Simulation summary

1. Ruddlesden-Popper strontium orthostannate [I4/mmm, No. 139], hole-type charge carriers: r2SCAN + SOC thermoelectric power (TEP) at 900 K with doping of 1e+18 per cubic centimetre 780 μV/K, thermoelectric power (TEP) at 900 K with doping of 1e+19 per cubic centimetre 582 μV/K, thermoelectric power (TEP) at 900 K with doping of 1e+20 per cubic centimetre 384 μV/K, thermoelectric power (TEP) at 900 K with doping of 1e+21 per cubic centimetre 193 μV/K